DFT results

amorphous Al2O3 between Mo(110) electrodes with 6.2 more O per nm², Al atom (bonded to 4 O at 1.80 to 1.96 Å and 2 Mo at 2.70 to 2.78 Å; 1.6 Å from the defect's centre; 2.4 Å into the amorphous Al2O3 from the electrode's outer plane) at an O vacancy (1.2 Å outside the electrode's outer plane) in a stack by PBEsol ΔSCF on r2SCAN geometries (remark: atoms' shifts narrowly missed their lab check; one small model of the interface; the stack has a lower, rebuilt form; the oxide's binding energies are probably too high) → Fermi-level-referenced Al 2p binding energy (calibrated with one measured line) 73.89 eV
non-crystalline In-Zn oxide of metal composition In:Zn = 1:2, Zn atom (bonded to 5 O; 3.71 Å from the defect) at an O vacancy holding two H (charge +2; as one H on metal and a hydroxyl; the missing O was bonded to 2 In and 2 Zn; nearest metals Zn at 1.9 Å, In at 2.0 Å, In at 2.3 Å, Zn at 3.0 Å and Zn at 3.5 Å) by HSE06 on r2SCAN geometries (remark: such values missed their lab check; a learned potential made the glass) → ⁶⁷Zn quadrupole coupling constant (C_Q) 19.1 MHz
isolated system of one neutral copper atom and one neutral rhenium atom, lowest-energy state found, separate α and β spatial orbitals by scalar-relativistic MP2 (remark: less sure, as one determinant describes the pair poorly; unlike r2SCAN's) → net number of unpaired electrons at 1.1 Å 4
wurtzite AlN in P6$_3$mc, hexagonal, Al-on-N antisite defect, charge +1, spin 3/2, about C3v symmetry, nucleus: N with 4 Al at 1.86 to 1.91 Å, 3.19 Å from the atom with the most spin, mean of 6 alike by HSE → ¹⁴N Fermi contact hyperfine constant 5.28 MHz, ¹⁴N dipolar HFCC A$_{dip}$ (A∥ = A$_{iso}$ + 2A_dip) 1.05 MHz, spin density integrated over the atom's Voronoi cell 0.061 electrons, s-orbital spin population in the atom's PAW sphere 0.006 electrons, p-projected spin magnetization within the atom's PAW sphere 0.037 electrons
amorphous InGaZnO$_4$ quenched at 3 K/ps, O atom (neighbours Ga at 1.82 Å (which has 4 O), Zn at 1.98 Å (5 O), Zn at 2.03 Å (4 O), In at 2.24 Å (6 O); 2.3 Å from the defect) at an O vacancy (charge +2; the missing O was bonded to 2 Ga and 2 Zn; nearest metals Ga at 2.1 Å, Zn at 2.2 Å, Zn at 2.3 Å, Ga at 2.3 Å and In at 3.4 Å) by LAK with a full core hole on r2SCAN geometries (remark: such values missed their lab check; a learned potential made the glass) → O K-edge absorption onset shift relative to the same atom without the defect -0.39 eV, shift in the center of gravity of the O K-edge absorption relative to the same atom without the defect -0.36 eV
reaction Ir(EtCp)(chd)* + H* → Ir(chd)* + EtCpH* on Ir(111), EtCpH: 1-ethylcyclopentadiene, chd: 1,3-cyclohexadiene by optB88-vdW//rev-vdW-DF2 (remark: the same calculation in rev-vdW-DF2 missed its lab check; the path may rise further; only an estimate, as no saddle converged) → activation energy relative to the separately adsorbed reactants 1.38 eV
aqueous oxidation of the Si-H bond of Si(OSiH3)2(SiH3)-H (a cluster model of silicon's native oxide) by H2O2, stepwise oxidative pathway, 1 M etchant, 3 added explicit waters by r2SCAN-D4/SMD//B3LYP-D4 (remark: this method missed its lab check) → maximum Gibbs energy rise from the reactants or any minimum to a later transition state at 25 °C 60.6 kJ mol⁻¹, log₁₀(k$_{TST}$/s⁻¹) per bond (25 °C, [etchant] = 1 M) 2.2
gas-phase reaction Al(CH3)3 → Al(CH3)2 + CH3 by optB88-vdW//PBE0-D3(BJ) (remark: not checked against measurements) → ΔH$_{rxn}$ at 298 K 326.1 kJ mol⁻¹
4H-SiC in P63mc, W on Si's site, 4H polytype, charge -1, spin 3/2, on the hexagonal site of Si, about C3v symmetry, nucleus: C with 4 Si at 1.88 to 1.90 Å, 3.6 Å from the atom with the most spin, mean of 3 alike by HSE → carbon-13 contact hyperfine coupling 5.48 MHz, b(¹³C) (where A∥ = a + 2b) 0.33 MHz, spin density integrated over the atom's Voronoi cell 0.005 electrons, s-orbital spin population in the atom's PAW sphere 0.002 electrons
isolated system of one neutral germanium atom and one neutral silver atom, energetically lowest electronic state obtained by scalar-relativistic r2SCAN → energy of the second-lowest electron configuration found relative to the lowest at r = 0.8 Å 0.76 eV, energy of the second-lowest electron configuration found relative to the lowest at r = 1 Å 0.70 eV, energy of the second-lowest electron configuration found relative to the lowest at r = 1.2 Å 0.89 eV, energy of the second-lowest electron configuration found relative to the lowest at r = 1.3 Å 0.52 eV, energy of the second-lowest electron configuration found relative to the lowest at r = 1.4 Å 0.23 eV, energy of the second-lowest electron configuration found relative to the lowest at r = 1.6 Å 0.17 eV
reaction RuCp(CO)* → Ru(Cp)* + CO* on Ru(10-11) by r2SCAN+rVV10//rev-vdW-DF2 (remark: the same calculation in rev-vdW-DF2 missed its lab check) → activation energy from the adsorbed reactant 0.54 eV
pristine rhodium (111) substrate, Cl atom (bonded to Si, and to Rh of the surface; one of 3 alike) of intact adsorbed SiCl4, surface concentration Γ = 1.01 nm⁻² by RPBE ΔSCF on r2SCAN+rVV10 geometries (remark: its lab check passed, but had no case like this; at best metastable, as a reacted form is lower) → Cl 2p3/2 XPS peak position on a Fermi-referenced binding-energy scale calibrated with one measured line 200.36 eV